Within r²SCAN+rVV10, a ferroelectric o-phase (Pca21) Hf0.5Zr0.5O2 (111) layer between two grounded Ru (0001) contacts (6 cation planes thick, ordered alloy, hcp Ru strained to fit the film, abrupt single-domain model, polarization counted from cubic fluorite, polarized from bottom to top, with one O vacancy just above cation plane 4 from the bottom (by its place in the cubic fluorite), on a site that is fourfold in the bulk, one per 45 Å², neutral cell) (remark: not checked against measurements) is found to have a distance from the removed atom's site to the nearest zirconium after ionic relaxation of 2.14 Å, a distance from the removed atom's site to the nearest oxygen after ionic relaxation of 2.43 Å and a distance from the removed atom's site to the nearest hafnium after ionic relaxation of 2.22 Å.